Computed values

K2HfO3 (P63/mcm) by G0W0@r2SCAN → complexity factor of the holes by G0W0 1.2, hole mass by G0W0, in the lightest direction 1.17 mₑ, hole mass by G0W0, in the heaviest direction 5.55 mₑ, assured complexity factor of the holes by G0W0 1.2, assured density-of-states mass of the holes by G0W0 2.43 mₑ
Sr4Zr3TiO12 (P4/mmm) by G0W0@r2SCAN → complexity factor of the holes by G0W0 4.7, assured complexity factor of the holes by G0W0 2.6, assured density-of-states mass of the holes by G0W0 5.07 mₑ
Hf3SnO8 (P2) by G0W0@r2SCAN → complexity factor of the holes by G0W0 2.6, hole mass by G0W0, in the lightest direction 1.93 mₑ, hole mass by G0W0, in the heaviest direction 5.10 mₑ, assured complexity factor of the holes by G0W0 1.9, assured density-of-states mass of the holes by G0W0 4.28 mₑ
Al2GeSe (I-42d) by G0W0@r2SCAN → complexity factor of the holes by G0W0 6.0, hole mass by G0W0, in the lightest direction 0.65 mₑ, hole mass by G0W0, in the heaviest direction 0.85 mₑ, assured complexity factor of the holes by G0W0 2.9, assured density-of-states mass of the holes by G0W0 1.92 mₑ
NaInSe2 (R-3m) by G0W0@r2SCAN → complexity factor of the holes by G0W0 1.8, hole mass by G0W0, in the lightest direction 0.63 mₑ, hole mass by G0W0, in the heaviest direction 4.39 mₑ, assured complexity factor of the holes by G0W0 1.4, assured density-of-states mass of the holes by G0W0 1.15 mₑ
Li8TaNb7O24 (R3) by G0W0@r2SCAN → complexity factor of the holes by G0W0 1.6, hole mass by G0W0, in the lightest direction 2.92 mₑ, hole mass by G0W0, in the heaviest direction 5.73 mₑ, assured complexity factor of the holes by G0W0 1.6, assured density-of-states mass of the holes by G0W0 3.76 mₑ
Ag2ZnSnS4 (I-42m) by G0W0@r2SCAN → complexity factor of the holes by G0W0 1.9, hole mass by G0W0, in the lightest direction 0.75 mₑ, hole mass by G0W0, in the heaviest direction 0.89 mₑ, assured complexity factor of the holes by G0W0 1.9, assured density-of-states mass of the holes by G0W0 1.30 mₑ
BiRhTe (P213) by G0W0@r2SCAN → complexity factor of the holes by G0W0 6.2, hole mass by G0W0, in the lightest direction 0.41 mₑ, hole mass by G0W0, in the heaviest direction 0.41 mₑ, assured complexity factor of the holes by G0W0 6.2, assured density-of-states mass of the holes by G0W0 1.39 mₑ
ordered GeSe0.75S0.25 (Pmn21) by G0W0@r2SCAN → complexity factor of the holes by G0W0 3.2, hole mass by G0W0, in the lightest direction 0.21 mₑ, hole mass by G0W0, in the heaviest direction 1.52 mₑ, assured complexity factor of the holes by G0W0 3.2, assured density-of-states mass of the holes by G0W0 0.86 mₑ
SrMg2P2 (P-3m1) by G0W0@r2SCAN → complexity factor of the holes by G0W0 2.1, hole mass by G0W0, in the lightest direction 0.82 mₑ, hole mass by G0W0, in the heaviest direction 0.90 mₑ, assured complexity factor of the holes by G0W0 2.1, assured density-of-states mass of the holes by G0W0 1.39 mₑ
langasite-type Ba3Ga3TaSi2O14 by G0W0@r2SCAN → complexity factor of the holes by G0W0 1.9, hole mass by G0W0, in the lightest direction 1.59 mₑ, hole mass by G0W0, in the heaviest direction 17.37 mₑ, assured complexity factor of the holes by G0W0 1.9, assured density-of-states mass of the holes by G0W0 5.28 mₑ
MgGa2SnAs4 (I-42m) by G0W0@r2SCAN → complexity factor of the holes by G0W0 1.1, hole mass by G0W0, in the lightest direction 0.46 mₑ, hole mass by G0W0, in the heaviest direction 0.49 mₑ, assured complexity factor of the holes by G0W0 1.1, assured density-of-states mass of the holes by G0W0 0.50 mₑ